Computed values

We ran r2SCAN ΔSCF on r2SCAN+rVV10 geometries on a Hf atom (in C6H18HfN3; bonded to 3 N, and to 3 Ir of the surface) of the adsorbed product of the step Hf(NMe2)4 → Hf(NMe2)3* + NMe2* on bare Ir(111) surface (adsorbate coverage of 0.98 per nm²) (remark: not checked against measurements; the product may have lower forms; less sure for a transition metal in a compound) and found that its core-level Hf 4f7/2 binding-energy shift (relative to Hf bonded to 4 N in gaseous Hf(NMe2)4, after adding the adsorbate-free surface's work function) is 0.40 eV, its initial-state part of the Hf 4f7/2 shift (relative to Hf bonded to 4 N in gaseous Hf(NMe2)4, after adding the adsorbate-free surface's work function) is 2.71 eV and its final-state (screening) part of the Hf 4f7/2 shift (relative to Hf bonded to 4 N in gaseous Hf(NMe2)4, after adding the adsorbate-free surface's work function) is -2.31 eV.
When orthorhombic Pd2 Si1 Y1 (Pnma) (crystal structure from r²SCAN, lattice constants ordered c < b < a) is calculated with DFT (r2SCAN), the vF (Fermi-surface average) is 3.59 ×10⁵ m/s.
When a freestanding HfO2 membrane with (011) faces and 8 cation layers, derived from the polar oIII polymorph (Pca2_1) (c as polar axis, positive polar surface functionalized with OH⁻ and negative one with H⁺, areal density 1 per 37 Å² each) is calculated with r2SCAN+rVV10 (remark: the same calculation in HSE06 missed its lab check; sensitive to the arrangement of H; the k-mesh can miss a band edge), the bulk-referenced ionization potential of the positively polarized surface is 7.50 eV and the ionization energy from the bulk VBM at the negative polar surface is 6.18 eV.
When the reaction C2H5S2* + H* → ethanedithiol at a full inhibitor layer of 1,2-ethanedithiol (bound by ethanedithiol + OH* → C2H5S2* + H2O; 2.7 per nm²) on non-crystalline Al2O3 with 7.2 surface OH groups per square nanometer (1.11 nm² supercell) is calculated with transition-state theory on ωB97M-V//r2SCAN+rVV10 (remark: r2SCAN+rVV10 missed its lab check on layers' densities and losses; one patch of a glass that a learned potential made; the reference surface relaxed to a lower form; the slab has a lower form), the Arrhenius activation energy of the forward reaction at 250 °C is 0.35 eV, the log10 k_fwd (k_fwd in s⁻¹) at 250 °C is 9.8, the log10 of the reverse rate constant in s⁻¹ at 250 °C is 9.0, the Arrhenius activation energy for desorption of the gaseous product at 250 °C is 1.06 eV and the log10(k_des/s⁻¹) of the gaseous product at 250 °C is 7.4.
We ran DD-r2SCAN on an O_i center in Ge (most favourable atomic arrangement for each defect charge) and found that its V_rel (q = 0) is 13.7 Å^3, its lower bound over defect orientations of the formation energy change per unit tensile biaxial strain in the (001) plane, defect charge 0 is -84 meV/%, its upper bound over defect orientations of the formation energy change per unit tensile biaxial strain in the (001) plane, defect charge 0 is -79 meV/%, its rate of change of the formation energy with uniaxial-stress tensile strain along [110], q = 0, lowest value over orientations is -80 meV/% and its rate of change of the formation energy with uniaxial-stress tensile strain along [110], q = 0, highest value over orientations is 0 meV/%.
When C on Si's site next to Sn on Si's site in α-quartz SiO2 (P3221) (charge +1, spin 1/2, about C1 symmetry, nucleus: Sn with 4 O at 1.88 to 1.99 Å, part of the defect, 3.41 Å from the atom with the most spin) is calculated with DD-PBE0 on HSE06 geometries, the net unpaired spin inside the atomic Voronoi polyhedron is 0.000 electrons.
When the reaction CCHCHC* → CHCHC* + C* on Mo/Si-terminated tetragonal MoSi2(110) is calculated with r2SCAN+rVV10//rev-vdW-DF2 (remark: the same calculation in rev-vdW-DF2 missed its lab check; the surface itself rearranges; a much lower path may exist), the transition-state energy relative to the adsorbed reactant is 2.22 eV.
We ran RPBE + transition-state theory with r2SCAN vibrations on hexagonal Nb1 Si2 (P6222) (0.2 at% Si above stoichiometry) (remark: the same calculation in r2SCAN missed its lab check on diffusion in compounds; a lower path may exist) and found that its Ea(Nb, ∥ c, 300 °C) for net transport, non-tracer is 3.73 eV, its log10 D_Nb (cm²/s) at 100 °C, ∥ c, net transport, not tracer is -54.3, its log10 D_Nb (cm²/s) at 300 °C, ∥ c, net transport, not tracer is -36.5 and its log10 D_Nb (cm²/s) at 400 °C, ∥ c, net transport, not tracer is -31.7.
When tetrakis(dimethylamido)titanium adsorbed on a full inhibitor layer of bis(dimethylamino)dimethylsilane (bound by SiMe2(NMe2)2 + H* → SiC4H12N* + C2H7N; 2.0 per nm²) on non-crystalline TiO2 with 4.1 surface OH groups per square nanometer (1.46 nm² supercell) is calculated with optB88-vdW//r2SCAN+rVV10 (remark: not checked against measurements; one patch of a glass that a learned potential made), the adsorption energy of the intact molecule, negative when bound is -1.16 eV.
We ran scalar-relativistic r2SCAN on the isolated neutral B–La diatomic system (lowest-energy state found, classical scattering from the repulsive branch, B incident on La at rest, as a function of laboratory energy) (remark: not checked against measurements) and found that its nuclear stopping cross-section εn at an incident energy of 108 eV is 40.8 eV Å², its nuclear stopping cross-section εn at an incident energy of 323 eV is 68.2 eV Å², its nuclear stopping cross-section εn at an incident energy of 1078 eV is 105 eV Å² and its nuclear stopping cross-section εn at an incident energy of 3233 eV is 134 eV Å².
When the band of the O-H stretch of weakly hydrogen-bonded OH bonded to Al (the higher in wavenumber of 2 such; one mode per cell) on (3 OH + H2O)/AlN(0001) with one adsorbate atop every surface Al (cell area 1.0 nm²) is calculated with rev-vdW-DF2 (remark: the slab has an unscreened polarization field), the harmonic frequency is 3682 cm-1.
When the gas-phase reaction [ZnCl(OiPr)]2 → 2 ZnCl(OiPr) is calculated with ωB97M-V//PBE0-D3(BJ) (remark: not checked against measurements), the 298 K dissociation enthalpy is 190.9 kJ/mol, the Gibbs free energy of reaction at 298 K and 1 bar is 138 kJ/mol, the Gibbs free energy of reaction at 500 K and 1 bar is 99 kJ/mol and the Gibbs free energy of reaction at 700 K and 1 bar is 60 kJ/mol.
When gaseous WF2Cl2⁺ (cation of: dichlorodifluorotungsten) is calculated with ωB97M-V//ωB97X-D3(BJ), the ground state multiplicity M is 2.
When the gas-phase bond fission of SnH2Cl yielding SnHCl + H is calculated with PBE0-D3(BJ)//ωB97X-D3(BJ) (remark: not checked against measurements), the bond dissociation energy at 0 K is 1.58 eV.
We ran DFT (r2SCAN) on B on Si's site next to a vacancy of Si in diamond cubic Si (Fd-3m) (in its lowest form at each charge) (remark: the spin is unsure) and found that its lowest principal value of the elastic dipole tensor for q = -1, EF = E_VBM (positive = expansive) is -14.7 eV, its elastic dipole P_mid (intermediate eigenvalue, positive for outward expansion of the crystal), charge -1, EF = VBM is -14.7 eV and its largest principal value of the elastic dipole tensor in charge state -1 with the Fermi level at the VBM (positive for lattice expansion) is -8.4 eV.
We ran r2SCAN + Boltzmann transport with a constant mean free path on CsCl-type CaPd (Pm-3m) (r2SCAN-optimized geometry) (remark: not checked against measurements) and found that its orbital MR (B ⊥ I, Bλ = 100 T nm, three-axis average) is 1.1 %, its orbital MR (B ⊥ I, Bλ = 1000 T nm, three-axis average) is 40 %, its longitudinal orbital MR (three-axis average, field × mean free path = 100 T nm) is 0.049 % and its longitudinal orbital MR (three-axis average, field × mean free path = 1000 T nm) is 0.60 %.
When F⁻ production by DEA to gas-phase TaF5(C2H4) with TaF4(C2H4) as the neutral fragment is calculated with PBE0-D3(BJ)//ωB97X-D3(BJ) (remark: not checked against measurements), the thermodynamic threshold energy at 0 K is 2.20 eV.
We ran scalar-relativistic r2SCAN on an isolated pair of neutral Ta and Re atoms (lowest electronic state found, spin-unrestricted) (remark: spin-contaminated, so the true ground state's may differ) and found that its number of unpaired electrons (nα − nβ) at r = 0.8 Å is 0.00, its number of unpaired electrons (nα − nβ) at r = 0.9 Å is 0.00, its number of unpaired electrons (nα − nβ) at r = 1 Å is 0.00, its number of unpaired electrons (nα − nβ) at r = 1.1 Å is 0.00, its number of unpaired electrons (nα − nβ) at r = 1.2 Å is 0.00 and its number of unpaired electrons (nα − nβ) at r = 1.3 Å is 0.00.
When an In atom (bonded to 6 O at 2.03 to 2.37 Å) in amorphous oxide with a metal composition of In:Ga:Zn = 4:2:3 (no defects, quench #1) is calculated with HSE06 on r2SCAN geometries (remark: such values missed their lab check, which had only other elements; a learned potential made the glass), the C_Q (e²qQ/h) of ¹¹⁵In is -323 MHz.
When a vacuum-separated Hf0.5Zr0.5O2 (001) slab containing 6 cation layers and constructed from the monoclinic structure (space group P21/c) (alternating Hf/Zr planes, 2 extra O in peroxide form per face per 27 Å² cell) is calculated with PBEsol on r2SCAN+rVV10 geometries (remark: not checked against measurements), the surface energy per unit area (mean of both faces, relative to the crystal and free O2 at 0 K) is 1.81 J/m², the total energy referenced to the bulk monoclinic (P21/c) crystal and isolated O2 molecules at T = 0 K is 502.3 meV per cation, the E_rel of the parent crystal (reference: bulk monoclinic P21/c) is 0.1 meV per cation, the energy change on O2 uptake by the bare film to form peroxide, per oxygen atom added (negative if favored) is 0.162 eV and the size of the vacuum-level shift from one face to the other is 0.03 eV.
We ran DD-RSH-CAM on an As_O center in tetragonal O4 Si1 Zr1 (I41/amd) (remark: a further charge may be stable; this method missed its lab check) and found that its q_max (stable charge states) is 5 e and its lowest stable charge state is -1 e.
We ran ωB97M-V/SMD//B3LYP-D4 with no outer waters on the aqueous conversion of [TaF4(OH)2]⁻ (octahedral, singlet) to [TaOF4(H2O)]⁻ (octahedral, singlet) (reaction balanced with liquid water) (remark: not checked against measurements) and found that its standard Gibbs free energy change at 25 °C is 10.9 kJ/mol.
We ran LAK on r2SCAN geometries on an O atom (bonded to 2 In, 1 Ga and 1 Zn; 3.82 Å from the defect) at interstitial H (charge -1; as a hydroxyl; nearest metals Zn at 2.6 Å, In at 2.7 Å, In at 2.7 Å, Zn at 2.9 Å and In at 2.9 Å) in amorphous oxide with a metal composition of In:Ga:Zn = 2:1:2 (remark: such values missed their lab check; a learned potential made the glass; it may ionize in a larger cell; metals trap two of the electrons, and in HSE06 such forms are almost never as stable as charge +1) and found that its ¹⁷O QCC (C_Q) is -1.55 MHz.
We ran r2SCAN+rVV10 on the reaction O-H* + ZnCl2 → O-ZnCl* + HCl (first ligand exchange) on hydroxylated β-Ga2O3(010), with 5.8 terminal OH and 5.8 bridging OH per nm² (1.37 nm² cell) (remark: not checked against measurements) and found that its reaction energy ΔE, separated reactants → separated products is -0.87 eV, its pre-desorption reaction energy, from separated reactants to adsorbed products is -1.31 eV and its desorption energy of the gas-phase product is 0.44 eV.